crystal; space group; case; functional; remark; result
tetragonal FeCo2InN; #123; O_N center, 1-in-6 replacement; DFT-HSE06; -; "net spin magnetic moment per cell 27.4 Bohr magnetons; maximum local spin moment 2.467 Bohr magnetons"
InGa3Se3S; -; Zn_Ga center (next to 1 In, 1 S and 2 Se) in a sheet, 1-in-12 replacement; optPBE-vdW; doubtful: it includes the strain energy of another functional's geometry; substitution energy 0.7 eV
monoclinic Bi2Si2O7; #12; -; DFT-HSE06; -; enthalpy of formation -2.2 eV per atom
trigonal MgCd2Se2Te(11-20) slab; #156; 4.4 Å thick film; DFT-r2SCAN; -; ionization potential (IP) 6.1 eV
Cs3H2F; Immm; -; DFT-r2SCAN; -; volume 30 Å3/atom
tetragonal Co2AlGe; #123; In_Ge center, 1-in-8 replacement; DFT (LDA); -; "spin polarisation near the Fermi level 0.62 %; net spin magnetic moment per cell 6.484 Bohr magnetons; maximum local spin moment 0.455 Bohr magnetons"
monoclinic InGa2AlO6; #15; -; DFT-r2SCAN; doubtful; hole effective mass m_h* harmonically averaged over directions 2.159 m0
orthorhombic Zr2ZnAl(010) slab; #38; 10.1 Å thick film; DFT-r2SCAN; -; calculated band gap E_g 0.0 eV
tetragonal NbAuAl; #107; -; PET-MAD-S 1.6 (machine-learned potential); -; volume 17 Å3/atom
triclinic Cu3Ga3S2O4; #2; -; PBEsol+D3(BJ); doubtful: it includes the strain energy of another functional's geometry; formation energy referenced to the R-3m phases of CuGaO2 and CuGaS2 63.57 meV per atom
Zn3Ga2Se6; R3; neutral Ga vacancy (site 2 of 2), 44-atom cell; DFT-r2SCAN; doubtful: the moment doesn't fit the electron count, so bands are partly filled on this k-mesh; "net spin magnetic moment per cell 1.265 Bohr magnetons; maximum local spin moment 0.293 Bohr magnetons"
monoclinic Ta3MoAs3P; #8; V_Ta^0 center (site 1 of 3), pure-element reservoirs, 24-atom supercell; r2SCAN+SOC; doubtful: it includes the strain energy of another functional's geometry; formation energy E_f 2.4 eV
monoclinic MnPt2Cu6; #12; -; SevenNet-0 (machine-learned potential); not the ground state; "G_Hill 36.29 GPa; E_Hill 98.72 GPa; ν (Hill average) 0.360; polycrystalline longitudinal sound velocity 3.757 km/s; isotropic aggregate V_S 1.757 km/s; Debye temperature (elastic) 250.7 K"
InClBr2; P1; sheet, 2 layers; r2SCAN+rVV10; -; ionization potential (IP) 7.7 eV
hexagonal Y2ZrIr3(10-10) slab; #194; 9.8 Å thick film; HSEsol; -; density of electronic states g(E) within roughly 0.2 eV on either side of the Fermi level 0.536 states/eV per atom
orthorhombic SnGe6S5Te2; #44; -; BLYP; doubtful: it includes the strain energy of another functional's geometry; enthalpy of formation -0.2 eV per atom